Calculated properties

Formula; Case; Theory; Remark; Computed mean energy of the in-gap dopant band (majority spin, VBM = 0) [eV]; Computed in-gap impurity band minimum above the VBM (majority spin) [eV]; Computed top of the majority-spin in-gap impurity band relative to the VBM [eV]; Majority-spin in-gap impurity band (IB) filling factor [%]; Ga contribution to the majority-spin impurity band in the band gap [%]; Fraction of the majority-spin in-gap impurity band localized on the nearest neighbors of Ga [%]
ZnSe (F-43m) at 6.25% Ga occupancy of the Zn site (1.4×10²¹ Ga atoms per cm³); neutral dopants arranged periodically, fixed undoped r2SCAN cell, without spin-orbit interaction; TASK on r²SCAN geometries; "not checked against measurements; its carriers are neither clearly free nor bound"; 2.44; 2.09; 2.50; 100; 37; 47